| Crystal | Symmetry | Case | Theory | Remark | Result | observed |
|---|---|---|---|---|---|---|
| Nb3V2N6 | P63/mcm | (10-12) surface | r2SCAN | - | γ_surf 1.96 J/m2 | - |
| Fe17 O32 Rb13 | I-4, tetragonal | - | r2SCAN+U | - | largest local moment 3.85 μB; volume magnetization μ0M 0.06 T; lowest energy among non-FM spin configurations, referenced to FM -332 meV per magnetic atom | - |
| Ca1 Hf2 N4 Zn1 | Pm, monoclinic | - | r2SCAN | - | formation energy per atom -1.42 eV atom⁻¹ | - |
| wurtzite magnesium sulfide | P63mc, hexagonal | - | r2SCAN+rVV10 | - | formation energy per atom -1.65 eV atom⁻¹ | MgS (Fm-3m): formation enthalpy = -346 kJ/mol (298.15 K) |
| Cu6 Mo1 | P3, trigonal | - | r2SCAN | - | density 9.33 g/cm³; energy relative to the most stable decomposition products 47 meV atom⁻¹; cohesive energy (E_coh) 4.10 eV atom⁻¹; Fermi-level density of states 0.35 per eV per atom | - |
| Fe5 Ga3 | I4/mmm, tetragonal | (301)-oriented surface | r2SCAN | - | γ_surf 1.74 J/m2 | - |
| TlHg3O2F3 | P63mc | - | r2SCAN+rVV10 | - | average volume per atom 16.3 Å3/atom | - |
| N3 Nb2 | Fddd, orthorhombic | - | r2SCAN | - | net magnetic moment μ 0.00 Bohr magnetons per atom | - |
| full-Heusler Fe2NbAl | Fm-3m | - | HSE06 | - | computed bandgap energy 1.18 eV | - |
| Fe2 La1 Si2 Y1 | P4/nmm, tetragonal | double counting: fixed, bands: r2scan, kelvin: 600 | r2SCAN+DMFT at 600 K with a fixed double counting | - | magnetic-ion character at the poorer band edge in DMFT, set to 0 if gapless or if a wide band determines the gap 0.00 % | - |
| BeGeO3 | R-3c | - | r2SCAN | - | r2SCAN-calculated ε_inf 3.75 | - |
| Al6 Cr1 Fe1 Hf3 Zr1 | Pm, monoclinic | - | r2SCAN | - | bulk elastic modulus 125 GPa | - |
| Cu1 O10 Zn9 | P1, triclinic | - | r2SCAN | - | average volume per atom 11.8 Å3/atom | - |
| Ge1 Pt1 Y1 | Imm2, orthorhombic | - | r2SCAN | - | average volume per atom 19.5 Å3/atom | - |
| H4 Li1 Na2 Rh1 | Cmcm, orthorhombic | - | r2SCAN | - | average volume per atom 12.0 Å3/atom | - |
| Er1 O5 Sb1 Zr1 | C2221, orthorhombic | spin-restricted | r2SCAN+rVV10 | - | density 7.00 g/cm³ | - |
| O7 Ru1 Sn1 Te1 | C2, monoclinic | - | r2SCAN+rVV10 | - | largest local moment 1.00 μB; volume magnetization μ0M 0.00 T | - |
| V2O(PO4) | I41/amd | - | r2SCAN+U | - | G-modulus 93 GPa; Young's modulus 236 GPa | - |
| Mg1 O6 Ru2 | Pbcn, orthorhombic | - | r2SCAN+rVV10 | - | formation energy per atom -1.53 eV atom⁻¹ | - |
| Al1 Hf6 P2 | P4/ncc, tetragonal | - | r2SCAN+rVV10 | - | computed bandgap energy 0.00 eV | - |
| LiSi2N3 | Cc | (110) surface | r2SCAN | may be polar | γ_surf 2.67 J/m2 | - |
| B2 Cr1 H2 Li1 O6 | C2/c, monoclinic | - | r2SCAN+U | - | net magnetic moment μ 0.00 Bohr magnetons per atom | - |
| Cu9 Mn4 Ni3 | P4/mmm, tetragonal | - | r2SCAN | - | spin polarisation of the current along its most favourable direction 44 %; largest altermagnetic band splitting 0.70 eV; avg. altermagnetic splitting ΔE_avg 0.103 eV; energy of the lowest non-altermagnetic order relative to the lowest altermagnetic order 40.8 meV per magnetic atom | - |
| chalcopyrite cadmium tin arsenide | - | (100)-oriented surface | r2SCAN+rVV10 | - | γ_surf 0.73 J/m2 | - |